Simulation summary

When a neutral P vacancy defect (VP) in Ga4N3P in R3m (32-site supercell, all Δμ = 0 relative to the elemental phases) is calculated with HSE06 (remark: doubtful: it includes the strain energy of another functional's geometry), the formation energy is 0.75 eV.

When the intermetallic NbVFe2 (110) surface in P4/mmm (film thickness 5.9 Å) is calculated with LDA (remark: doubtful), the magnetic moment is 0.30 μB/atom.

We ran HSE12s on Sr2Ca2Mg2P2BiSb in Cm and found that its theoretical band gap is 1.27 eV.

When a (110)-oriented surface of rubidium platinum hydride (Rb2PtH6) in Fm-3m (film thickness 11.9 Å) is calculated with TPSS (remark: doubtful: it includes the strain energy of another functional's geometry), the surface energy is 0.17 J/m2.

We ran PET-OMAD-S (machine-learned potential) on intermetallic La8CuSn2 in P-1 and found that its lowest optical phonon at the zone centre (negative if imaginary) is 42.69 cm⁻¹.

We ran r2SCAN on SrAs2Se4 in P1 and found that its density is 4.411 g/cm³, its mean distance to the nearest neighbour is 2.472 Å, its lattice constant a is 5.942 Å, its lattice constant b is 6.152 Å, its lattice constant c is 6.214 Å and its mean distance from Se to its nearest neighbour is 2.390 Å.

We ran PBEsol on intermetallic Co3Ni in Pmmn and found that its longitudinal speed of sound in a polycrystal is 6.604 km/s, its transverse speed of sound in a polycrystal is 3.643 km/s and its elastic Debye temperature is 554.1 K.

We ran PBEsol on a neutral In vacancy defect (VIn) (site 1 of 3) in AlIn6PAs6 in Imm2 (28-atom supercell) and found that its mean outward shift of the defect site's first shell of neighbours is -0.412 Å and its largest shift of a host atom is 0.830 Å.

When a neutral In-on-Pd antisite (site 1 of 5) in WPd12In3 in P4/mmm (32-atom cell) is calculated with rev-vdW-DF2, the density of states within about 0.4 eV of the Fermi level is 0.549 states/eV per atom.

When lead cadmium telluride (Pb2CdTe3) in Immm is calculated with PET-OMat-S (machine-learned potential), the formation energy is -0.36 eV/atom.

When Mn2Pd3Ag5Au in Cm is calculated with WC (remark: doubtful: it includes the strain energy of another functional's geometry), the energy of mixing from Mn2Pd3Au6 and Mn2Pd3Ag6 in the C2/m structure is -2.780 meV/atom.

When L21 AlRu2Nb is calculated with r²SCAN+SOC, the density of states within about 0.4 eV of the Fermi level is 0.072 states/eV per atom.